Computed values

DFT-LDA gives Ho4BS3 (space group R-3m) a density of 8.38 g/cm³, an energy above competing phases of 123 meV/atom and a states at Fermi level of 0.67 per eV per atom.

r2SCAN meta-GGA predicts that lithium borocarbide (LiBC) (space group P63/mmc, hexagonal) has a density of 2.17 g/cm³, an energy above competing phases of -87 meV/atom and a cohesive energy of 5.58 eV/atom.

r2SCAN meta-GGA predicts that Mg2ZnO3 (space group Immm, orthorhombic) has a density of 4.77 g/cm³, an energy above competing phases of 30 meV/atom and a cohesive energy of 4.73 eV/atom.

DFT (PBEsol) gives Sr5Sn3 (space group I4/mcm) a density of 4.52 g/cm³, an energy above competing phases of 2 meV/atom and a states at Fermi level of 0.46 per eV per atom.

r2SCAN meta-GGA gives Ni5B2 (space group C2/c, monoclinic) a density of 8.26 g/cm³, an energy above competing phases of 0 meV/atom, a cohesive energy of 5.35 eV/atom and a states at Fermi level of 0.46 per eV per atom.

r²SCAN+rVV10 predicts that BaSrZrSnO6 (space group F-43m, cubic) has a density of 6.29 g/cm³, an energy above competing phases of 21 meV/atom and a cohesive energy of 6.18 eV/atom.

r2SCAN meta-GGA gives Sr3TiTaO7 (space group I4mm, tetragonal) a density of 6.17 g/cm³, an energy above competing phases of 17 meV/atom, a cohesive energy of 6.41 eV/atom and a states at Fermi level of 0.20 per eV per atom.

r2SCAN meta-GGA gives Sr2PdO3 (space group C2/c, monoclinic) a density of 6.03 g/cm³, an energy above competing phases of -41 meV/atom and a cohesive energy of 4.99 eV/atom. When Sr2PdO3 (Immm) is measured, the density is 6.06 g/cm³ (X-ray density, X-ray powder diffraction).

r²SCAN+rVV10 gives Bi2AsTe (space group R-3m, rhombohedral) a density of 8.67 g/cm³, an energy above competing phases of 95 meV/atom, a cohesive energy of 2.69 eV/atom and a states at Fermi level of 0.54 per eV per atom.

r2SCAN meta-GGA predicts that NbNi2B2 (space group C2/m, monoclinic) has a density of 7.72 g/cm³, an energy above competing phases of 158 meV/atom, a cohesive energy of 6.03 eV/atom and a states at Fermi level of 0.50 per eV per atom.

r2SCAN meta-GGA predicts that Y3Si6N11 (space group P4bm) has a density of 4.12 g/cm³, an energy above competing phases of -44 meV/atom and a cohesive energy of 6.19 eV/atom.

r²SCAN+U+rVV10 gives LiCoSbO4 (space group Imma) a density of 5.27 g/cm³ and an energy above competing phases of 15 meV/atom.